| formula | space group | functional | N(E) within ~0.4 eV of EF [states/eV per atom] | Hill-averaged shear modulus GH [GPa] | Young's modulus (Voigt–Reuss–Hill average) [GPa] | c11 [GPa] | c12 [GPa] | c13 [GPa] |
|---|---|---|---|---|---|---|---|---|
| tetragonal Cd1 La1 Mg5 Y1 | No. 123 | r²SCAN | 0.416 | 28.28 | 69.34 | 86.77 | 9.31 | 30.66 |